DFT results

1. B1 Cu2 In1 S4 (I-4), Sb-on-S substitution (Sb_S), site fraction 1/20: PBEsol+D3(BJ) net magnetic moment of the simulation cell (spin only) 0.945 μB, largest atomic spin magnetic moment 0.146 μB